According to PBEsol, the band of the C-C stretch of CH3 bonded to C (the lower in wavenumber of 2 such; 3 modes per cell) at the reacting site after the step O-H* + Hf(OiPr)4 → O-Hf(OiPr)3* + iPrOH on α-cristobalite SiO2(101) with a single-silanol density of 4.9 nm⁻² (supercell cross-section 1.6 nm²) (remark: such values missed their lab check in r2SCAN+rVV10; another conformer than in r2SCAN+rVV10; the product may have lower forms) has an intensity-weighted ⟨ν̃_harm⟩ of 824 cm⁻¹.